Simulation summary

With r²SCAN, we obtain for the 193Ir Mössbauer spectrum of Sc5Ir4Sn (P4/mmm) an average isomer shift relative to Ir metal of 1.27 mm/s.

Calculations on recoil-free γ-ray resonance absorption by iridium-193 in Ti6VIr5 intermetallic (Cmmm, orthorhombic) with r²SCAN yield an average isomer shift relative to Ir metal of 1.47 mm/s.

Calculations on the 193Ir Mössbauer spectrum of MoIr2Ge3 (Pmc21) with r²SCAN yield an average isomer shift relative to Ir metal of -0.51 mm/s.

With r²SCAN, we obtain for recoil-free γ-ray resonance absorption by iridium-193 in Sc4Ir3Zn intermetallic (R-3m, rhombohedral) an average isomer shift relative to Ir metal of 1.57 mm/s.

With r²SCAN, we obtain for recoil-free γ-ray resonance absorption by iridium-193 in Co2Ir3 intermetallic (R-3m, rhombohedral) an average isomer shift relative to Ir metal of 0.54 mm/s.

With r²SCAN, we obtain for the 193Ir Mössbauer spectrum of DyIrIn (P-62m) an average isomer shift relative to Ir metal of 1.09 mm/s.

With r²SCAN, we obtain for recoil-free γ-ray resonance absorption by iridium-193 in YSc3Ir2 intermetallic (Pmc2_1, orthorhombic) an average isomer shift relative to Ir metal of 2.59 mm/s.

With r²SCAN, we obtain for recoil-free γ-ray resonance absorption by iridium-193 in hexagonal Laves phase MgIr2 an average isomer shift relative to Ir metal of 1.00 mm/s.

With r²SCAN, we obtain for recoil-free γ-ray resonance absorption by iridium-193 in La2Ir7 intermetallic (R-3m, rhombohedral) an average isomer shift relative to Ir metal of 0.91 mm/s.

Calculations on recoil-free γ-ray resonance absorption by iridium-193 in Co7Ir3 intermetallic (Amm2, orthorhombic) with r²SCAN yield an average isomer shift relative to Ir metal of 0.57 mm/s.

With r²SCAN, we obtain for the 193Ir Mössbauer spectrum of Ir5Sn6Bi (I4mm) an average isomer shift relative to Ir metal of -0.81 mm/s.

Calculations on recoil-free γ-ray resonance absorption by iridium-193 in Ca2Ir3PtSi4 (calcium iridium platinum silicide) (P-4m2, tetragonal) with r²SCAN yield an average isomer shift relative to Ir metal of 0.96 mm/s.

With r²SCAN, we obtain for recoil-free γ-ray resonance absorption by iridium-193 in W2NiIr9 intermetallic (P4/mmm, tetragonal) an average isomer shift relative to Ir metal of 0.40 mm/s.

Calculations on the 193Ir Mössbauer spectrum of Zr2Ir5Si3 (Cmc21) with r²SCAN yield an average isomer shift relative to Ir metal of -0.16 mm/s.

Calculations on recoil-free γ-ray resonance absorption by iridium-193 in Fe5Ir3 intermetallic (Cmmm, orthorhombic) with r²SCAN yield an average isomer shift relative to Ir metal of 0.16 mm/s.

With r²SCAN, we obtain for recoil-free γ-ray resonance absorption by iridium-193 in CeIrSn intermetallic (P-62m, hexagonal) an average isomer shift relative to Ir metal of 0.87 mm/s.

With r²SCAN, we obtain for recoil-free γ-ray resonance absorption by iridium-193 in Zr2CrIr2CuAl2 (P-4m2, tetragonal) an average isomer shift relative to Ir metal of 0.97 mm/s.

With r²SCAN, we obtain for recoil-free γ-ray resonance absorption by iridium-193 in Sr2Ir4Sn3Bi intermetallic (P-4m2, tetragonal) an average isomer shift relative to Ir metal of -0.30 mm/s.

Calculations on recoil-free γ-ray resonance absorption by iridium-193 in La2MnIr3As4 (lanthanum manganese iridium arsenide) (P-4m2, tetragonal) with r²SCAN yield an average isomer shift relative to Ir metal of -0.24 mm/s.

Calculations on recoil-free γ-ray resonance absorption by iridium-193 in Mg2Ir5B2P (P4/mbm, tetragonal) with r²SCAN yield an average isomer shift relative to Ir metal of -0.54 mm/s.

Calculations on recoil-free γ-ray resonance absorption by iridium-193 in HfIr2Si2 (hafnium iridium silicide) (P4/nmm, tetragonal) with r²SCAN yield an average isomer shift relative to Ir metal of 0.69 mm/s.

Calculations on recoil-free γ-ray resonance absorption by iridium-193 in Hf3VIr12 intermetallic (P4/mmm, tetragonal) with r²SCAN yield an average isomer shift relative to Ir metal of 0.58 mm/s.

Calculations on the 193Ir Mössbauer spectrum of LaIr3Si2 (Imma) with r²SCAN yield an average isomer shift relative to Ir metal of -0.28 mm/s.

Calculations on the 193Ir Mössbauer spectrum of Ca2Ir3Al9 (C2/c) with r²SCAN yield an average isomer shift relative to Ir metal of 0.57 mm/s.